Simulation summary

Within rVV10, a neutral Cl monovacancy (V$_{Cl}$) (site 1 of 3) in TaCl$_4$ (tantalum(IV) chloride) (space group C2/m, monoclinic) (supercell of 40 atoms, under chlorine-rich conditions) is found to have a defect formation energy of 4.13 eV.

A neutral In-on-La antisite (In$_{La}$) (next to 2 In and 10 La) in La$_7$In (space group Fm$\bar{3}$m, cubic) (supercell of 32 atoms, under lanthanum-rich conditions) was studied in MACE-MPA-0 (machine-learned potential), where its defect formation energy equals 0.28 eV.

A neutral Sr monovacancy (V$_{Sr}$) (9-fold site) in Ruddlesden-Popper Sr$_3$Mn$_2$O$_7$ (48-atom supercell, elemental reference states) was studied in r²SCAN (remark: not the ground state), where its defect formation energy equals 8.80 eV.

Within r2SCAN+D3(BJ)-ATM, a neutral N monovacancy (V$_{N}$) in Zr$_6$N$_2$O (space group Pnnm, orthorhombic) (36-atom supercell, elemental reference states) (remark: doubtful: it includes the strain energy of another functional's geometry) is found to have a defect formation energy of 3.96 eV.